GaAl3N4 (space group P-43m), Nd on Ga's site
functional: r2SCAN with HSE06 band edges
ZPL of the conduction-band-to-defect transition (initial charge state +1): 3.78 eV
E_rel (e⁻ capture at q = +1): 0.67 eV
average vibrational quantum for electron capture by a centre of charge +1: 70 meV
Huang–Rhys factor (lower bound) for electron capture in the +1 charge state: 9.6
classical electron capture barrier for charge state +1: 3.62 eV
photoluminescence peak energy for radiative recombination of a conduction-band electron with the defect in charge state +1: 3.11 eV